r2SCAN run on VRh4Cu3(201) (space group C2/m) finished: surface energy per unit area = 2.08 J/m2
r2SCAN run on Y2AgSe (space group Cmcm) finished: V/N = 24.5 Å³ per atom
r²SCAN+rVV10 run on MgNiIn4Al4F30 (space group P-1) finished: V/N = 11.7 Å³ per atom
r2SCAN run on Ag5Al6O12 (space group P-62m) finished: formation energy from the elements = -2.21 eV per atom
r2SCAN run on Fr2PbO2 (space group P-1) finished: V/N = 30.7 Å³ per atom
r2SCAN run on Bi12GaO20 (space group I23) finished: V/N = 15.7 Å³ per atom
r2SCAN run on TlGa3O6 (space group Pna21) finished: ρ_calc = 7.47 g/cm³, energy relative to competing phases = 36 meV/atom, cohesive energy = 4.49 eV per atom
r²SCAN+rVV10 run on MgMo2O6 (space group P42/mnm) finished: B_0 = 190 GPa
r2SCAN run on Ni7Al (space group Fm-3m) finished: G-modulus = 98 GPa, Young modulus = 252 GPa
BEEF-vdW, on RPBE's structures run on Sc2ZrRu2Ag2(001) (space group I4/mmm), slab: large finished: adsorption energy ΔE_H calculated with the BEEF-vdW functional = 0.17 eV, adsorption energy ΔE_ads of CO calculated with the BEEF-vdW functional = -0.05 eV, ΔΔE_ads(H − CO) from DFT with BEEF-vdW = 0.22 eV
HSE06 run on Ba7Pb(O2)8 (space group I4/mmm) finished: net magnetic moment μ = 0.00 μ_B/atom
r²SCAN+rVV10 run on MoSbAs22Te12Se24 (space group Pm) finished: net magnetic moment μ = 0.00 μ_B/atom